Calculated properties

At the vdW-DF-C09 level, SrPbH4 (space group P4/nmm) shows an average volume per atom of 14 Å3/atom. At the PBE level, ordered ZrTa0.5Nb0.5N2 (space group P-6m2) (+1.5% isotropic strain within the (11-20) plane) shows an average volume per atom of 12 Å3/atom. According to PBE+D3(BJ), ordered In0.75Ga0.25Se (space group P3m1) (-2% isotropic strain within the (0001) plane) has an average volume per atom of 27 Å3/atom. According to PET-OMAD-S+D3(BJ) (machine-learned potential), ordered Sc0.5Al0.5N (space group R-3m) has an average volume per atom of 10 Å3/atom. According to PBEsol, ordered In0.25Ga0.5Sc0.25N (space group P-42m) ([100] axis strained uniaxially by +1%) has an average volume per atom of 13 Å3/atom. At the WC level, ordered PbHf0.5Zr0.5O3 (space group P4/mmm) shows an average volume per atom of 14 Å3/atom. According to r2SCAN, Al3B5N8 (space group Cm) has an average volume per atom of 8 Å3/atom. According to optB88-vdW, 1T-HfSe2 (space group P-3m1) has an average volume per atom of 26 Å3/atom.